First-principles data

Crystal & Space group & Case & lab value & Functional & Remark & Result \\
\hline
orthorhombic ScRh2Sn2 & #59 & (0 1 1)-oriented surface & - & DFT-r2SCAN & - & γ_surf 1.21 J/m2 \\
monoclinic Ti3O5 & #12 & - & - & r²SCAN+rVV10, from the elastic constants & - & longitudinal elastic wave velocity of the polycrystalline aggregate 8.29 km/s; S-wave velocity VS of the polycrystalline aggregate 4.38 km/s; Debye temperature (TD) derived from the elastic tensor 651 K \\
cubic AcGaO3 & #221 & - & - & r²SCAN+rVV10 & - & calculated density 9.42 g/cc; signed distance to the hull of all other phases (positive above) -85 meV/atom; cohesion energy 6.13 eV/atom \\
rhombohedral Sc3ZnN & #167 & (01-15)-oriented surface & - & DFT-r2SCAN & - & workfunction 3.07 eV \\
manganochromite (MnCr2O4) & - & - & - & r²SCAN, by a search for non-collinear orders & - & net magnetisation with non-collinear spins allowed 0.20 μB per formula unit \\
tetragonal Ag2InBSe4 & #82 & - & - & r²SCAN, averaged at 300 K, over all directions & - & average effective mass of holes 0.84 m0 \\
GaP & - & - & smallest direct gap = 2.76 eV (300 K), band gap = 2.24 eV (300 K) & DFT-HSE06 & - & calculated direct gap Eg^dir 2.86 eV; calculated band-gap energy (incl. SOC) 2.22 eV \\
orthorhombic Ag2CdSnTe2Se2 & #42 & - & - & r²SCAN+rVV10 & - & bulk elastic modulus 47 GPa \\
AgCdGaTe3 & I-42d & - & - & evGW0 & - & calculated band gap 1.54 eV \\
BaCu2GeS4 & P3121 & (10-12) surface & - & r²SCAN+rVV10 & about 0.3 eV less on a face of like energy & electron affinity at the semilocal level 3.43 eV; ionization potential (semilocal DFT) 4.92 eV \\
orthorhombic CaAu & #63 & - & - & DFT-r2SCAN & - & calculated density 7.81 g/cc; signed distance to the hull of all other phases (positive above) -43 meV/atom; cohesion energy 3.60 eV/atom; DOS at the Fermi level 0.63 per eV per atom \\
monoclinic Dy3SbO3 & #12 & - & - & r²SCAN+rVV10 & - & calculated density 8.54 g/cc; signed distance to the hull of all other phases (positive above) 26 meV/atom \\